DFT results

We ran r2SCAN+rVV10 on an O atom (bonded to C) of intact adsorbed CO2 on amorphous HfO2 surface at a coverage of 6.7 F atoms per nm² (adsorption density 0.84 nm⁻²) (remark: one small patch, and a learned potential made the glass; the surface is metastable, as it has a lower form; a bond of the surface opens) and found that its O-C bond distance is 1.15 angstrom and its vertical distance above the highest heavy atom of the adsorbate-free surface is 0.7 angstrom.

We ran r2SCAN+rVV10 on an O atom (in C2H7O3Ti; bonded to C and Ti, and to Ti of the surface) of the adsorbed product of the step O-Ti(OMe)3* + H2O → O-Ti(OH)(OMe)2* + MeOH (earlier: Ti(OMe)4 monomer binds at O-H and loses OMe as MeOH) on (001)-oriented anatase TiO2 after surface hydroxylation (4.7 × 10¹⁴ terminal OH groups/cm²) (adsorption density 0.78 nm⁻²) (remark: the real surface's full reconstruction is left out; the product may have lower forms) and found that its O-C bond distance is 1.42 angstrom, its O-Ti bond distance is 1.96 angstrom, its O(adsorbate)-Ti(surface) bond distance is 2.00 angstrom and its vertical distance above the highest heavy atom of the adsorbate-free surface is 0.5 angstrom.

We ran r2SCAN+rVV10 on an O atom (bonded to C; one of 2 alike) of intact adsorbed tricarbonyl(1,3-cyclohexadiene)ruthenium on hydroxylated monoclinic ZrO2(-111), with 4.5 bridging OH per nm² (coverage 0.75 per nm²) and found that its O-C bond distance is 1.14 angstrom and its vertical distance above the highest heavy atom of the adsorbate-free surface is 5.3 angstrom.

When an O atom (in C4H10O2Sb; bonded to C and Sb; one of 2 alike) of the adsorbed product of the step N-H* + Sb(OEt)3 → N-Sb(OEt)2* + EtOH on NH2/NH-terminated β-Si3N4(0001) with 6.0 NH2 nm⁻² and 6.0 NH nm⁻² (adsorption density 0.67 nm⁻²) is calculated with r2SCAN+rVV10 (remark: the product may have lower forms), the O-C bond distance is 1.43 angstrom, the O-Sb bond distance is 1.97 angstrom and the vertical distance above the highest heavy atom of the adsorbate-free surface is 2.4 angstrom.